Crystal & Symmetry & Case & Method & Result \\
\hline
Zn$_2$AuZr & #225 & - & TM & D(E) averaged from about 0.2 eV below to about 0.2 eV above E$_F$ 0.494 states/eV per atom; mean carrier speed at the Fermi energy 4.528 10⁵ m/s \\
AsS$_2$ & #5 & freestanding sheet, 1L nanosheet & HSE06+D3 & electron affinity 3.1 eV \\
ZnCd$_4$Se$_5$ (11-20) surface & #160 & 6.3-Å-thick slab & r2SCAN meta-GGA & electron affinity 4.0 eV \\
AlNiGd (10-10) surface & #189 & 17.7-Å-thick slab & DFT (PBEsol) & surface energy 1.6 J m⁻² \\